Computed values

r²SCAN run on non-crystalline In-Ga oxide of metal composition In:Ga = 1:2, In atom (bonded to 6 O at 2.08 to 2.36 Å), defect-free quenched configuration #1 (remark: such values missed their lab check, which had only other elements; a learned potential made the glass; the sign means little, as η is near 1) finished: quadrupole coupling C_Q of ¹¹⁵In = -222 MHz, field-gradient asymmetry η = 0.92
LAK on r2SCAN geometries run on amorphous InGaZnO4 (cooled at 3 K/ps), In atom (bonded to 5 O; 3.16 Å from the defect) at an O vacancy holding one H (charge +1; as H on metal; the missing O was bonded to 1 In and 2 Ga; nearest metals Ga at 1.5 Å, Ga at 2.0 Å, In at 2.5 Å, In at 3.2 Å and Ga at 3.6 Å) (remark: such values missed their lab check, which had only other elements; a learned potential made the glass; includes a lasting rearrangement of the glass) finished: quadrupole coupling C_Q of ¹¹⁵In = -147 MHz
r²SCAN run on amorphous oxide with a metal composition of In:Ga:Zn = 3:1:1, In atom (bonded to 5 O at 2.07 to 2.26 Å), defect-free quenched configuration #1 (remark: such values missed their lab check, which had only other elements; a learned potential made the glass) finished: quadrupole coupling C_Q of ¹¹⁵In = 181 MHz, field-gradient asymmetry η = 0.25
HSE06 on r2SCAN geometries run on amorphous In-Ga-Zn oxide (In:Ga:Zn = 2:1:1), In atom (bonded to 6 O; 3.91 Å from the defect) at interstitial H (charge -1; as a hydroxyl; nearest metals Ga at 2.4 Å, Ga at 2.7 Å, In at 2.7 Å, Ga at 2.8 Å and Ga at 3.1 Å) (remark: such values missed their lab check, which had only other elements; a learned potential made the glass; the structure isn't a minimum in HSE06; it may ionize in a larger cell; metals trap two of the electrons, and in HSE06 such forms are almost never as stable as charge +1) finished: quadrupole coupling C_Q of ¹¹⁵In = -166 MHz
HSE06 on r2SCAN geometries run on non-crystalline In-Zn oxide of metal composition In:Zn = 1:1, In atom (bonded to 5 O and 1 H; to 6 O without the defect; 1.98 Å from the defect) at an O vacancy holding one H (charge +1; as H on metal; the missing O was bonded to 4 In; nearest metals In at 2.1 Å, In at 2.1 Å, In at 2.4 Å, In at 2.5 Å and In at 3.6 Å) (remark: such values missed their lab check, which had only other elements; a learned potential made the glass) finished: quadrupole coupling C_Q of ¹¹⁵In = 94 MHz
r²SCAN run on non-crystalline In-Zn oxide of metal composition In:Zn = 5:1, In atom (bonded to 6 O; 3.03 Å from the defect) at interstitial H (charge +1; as a hydroxyl; nearest metals In at 2.5 Å, In at 2.6 Å, In at 2.7 Å, In at 2.9 Å and In at 3.0 Å) (remark: such values missed their lab check, which had only other elements; a learned potential made the glass) finished: quadrupole coupling C_Q of ¹¹⁵In = 216 MHz, field-gradient asymmetry η = 0.55
r²SCAN run on non-crystalline In-Ga oxide of metal composition In:Ga = 1:1, In atom (bonded to 5 O; 3.61 Å from the defect) at an O vacancy holding one H (charge +1; as H on metal; the missing O was bonded to 1 In and 2 Ga; nearest metals Ga at 1.8 Å, Ga at 2.2 Å, In at 2.5 Å, Ga at 2.8 Å and In at 3.6 Å) (remark: such values missed their lab check, which had only other elements; a learned potential made the glass) finished: quadrupole coupling C_Q of ¹¹⁵In = 165 MHz, field-gradient asymmetry η = 0.87
r²SCAN run on non-crystalline In-Zn oxide of metal composition In:Zn = 2:1, In atom (bonded to 5 O; 3.04 Å from the defect) at interstitial H (charge +1; as a hydroxyl; nearest metals In at 2.6 Å, In at 2.6 Å, Zn at 2.7 Å, Zn at 2.8 Å and Zn at 3.0 Å) (remark: such values missed their lab check, which had only other elements; a learned potential made the glass; includes a lasting rearrangement of the glass) finished: quadrupole coupling C_Q of ¹¹⁵In = -397 MHz, field-gradient asymmetry η = 0.52